According to scalar-relativistic ωB97M-V, the isolated neutral Cl–Sb diatomic system (lowest-energy state found, zero impact parameter, as a function of c.m. collision energy) (remark: not checked against measurements) has a distance of closest approach (at 1000 eV) of 0.587 Å and a distance of closest approach (at 3000 eV) of 0.3947 Å. At the scalar-relativistic ωB97M-V level, the isolated neutral Tl–Tl diatomic system (lowest-energy state found, zero impact parameter, as a function of c.m. collision energy) (remark: not checked against measurements) shows a distance of closest approach (at 300 eV) of 1.075 Å, a distance of closest approach (at 1000 eV) of 0.814 Å and a distance of closest approach (at 3000 eV) of 0.608 Å. According to scalar-relativistic Hartree-Fock, the isolated neutral Se–Sb diatomic system (lowest-energy state found, zero impact parameter, as a function of c.m. collision energy) (remark: not checked against measurements) has a distance of closest approach (at 1 eV) of 2.012 Å, a distance of closest approach (at 3 eV) of 1.898 Å, a distance of closest approach (at 10 eV) of 1.703 Å, a distance of closest approach (at 30 eV) of 1.466 Å, a distance of closest approach (at 100 eV) of 1.168 Å and a distance of closest approach (at 300 eV) of 0.917 Å. At the scalar-relativistic r2SCAN level, the isolated neutral K–Kr diatomic system (lowest-energy state found, zero impact parameter, as a function of c.m. collision energy) (remark: not checked against measurements) shows a distance of closest approach (at 1 eV) of 2.512 Å, a distance of closest approach (at 3 eV) of 2.189 Å, a distance of closest approach (at 10 eV) of 1.821 Å, a distance of closest approach (at 30 eV) of 1.468 Å, a distance of closest approach (at 100 eV) of 1.089 Å and a distance of closest approach (at 300 eV) of 0.804 Å. According to scalar-relativistic LDA, an isolated pair of neutral Cu and Pt atoms (lowest electronic state found, head-on collision, by centre-of-mass energy) (remark: not checked against measurements) has a distance of closest approach (at 300 eV) of 0.874 Å, a distance of closest approach (at 1000 eV) of 0.657 Å and a distance of closest approach (at 3000 eV) of 0.4844 Å. According to scalar-relativistic CCSD(T), an isolated pair of neutral Mn and Ag atoms (lowest electronic state found, head-on collision, by centre-of-mass energy) (remark: not checked against measurements) has a distance of closest approach (at 1000 eV) of 0.605 Å and a distance of closest approach (at 3000 eV) of 0.4258 Å. At the scalar-relativistic CCSD(T) level, the isolated neutral Y–La diatomic system (lowest-energy state found, zero impact parameter, as a function of c.m. collision energy) (remark: not checked against measurements; a point of its curve is missing) shows a distance of closest approach (at 3000 eV) of 0.504 Å. At the scalar-relativistic LDA level, the isolated neutral Ar–In diatomic system (lowest-energy state found, zero impact parameter, as a function of c.m. collision energy) (remark: not checked against measurements) shows a distance of closest approach (at 1 eV) of 2.285 Å, a distance of closest approach (at 3 eV) of 2.014 Å, a distance of closest approach (at 10 eV) of 1.696 Å, a distance of closest approach (at 30 eV) of 1.404 Å, a distance of closest approach (at 100 eV) of 1.083 Å and a distance of closest approach (at 300 eV) of 0.821 Å.